Calculated properties

formula & symmetry & functional & remark & computed bandgap [eV] \\
\hline
KTlSiS$_3$ & C2/m, monoclinic & r²SCAN+rVV10 & - & 2.5 \\
C$_5$H$_9$N$_2$O$_8$Tb & C222$_1$, orthorhombic & HSE06 & 4f levels left out & 6.4 \\
Li2B3O4F3 & P212121 & HSE06 & - & 8.5 \\
LiSmW2O8 & P-1 & HSE06 & 4f levels left out & 5.0 \\
La$_4$Au$_3$Sb$_8$ & P$\bar{4}$m2, tetragonal & r²SCAN+rVV10 & - & 0.0 \\
CaLaBr$_4$ & C2/c, monoclinic & HSE06 & - & 0.0 \\
In$_2$SnSe$_4$ & P$\bar{4}$2m, tetragonal & r²SCAN+rVV10 & - & 0.5 \\
C11H16O3 & C2221 & HSE06 & - & 7.7 \\
YCuTeS & R$\bar{3}$m, rhombohedral & HSE06 & - & 1.9 \\
Li6Co2OF11 & P1 & HSE06 & - & 3.1 \\
C$_{12}$H$_{14}$N$_2$O$_2$S$_4$ & P2$_1$/c, monoclinic & HSE06 & - & 2.0 \\
C$_8$H$_{18}$N$_4$O$_5$ & C2, monoclinic & HSE06 & - & 5.2 \\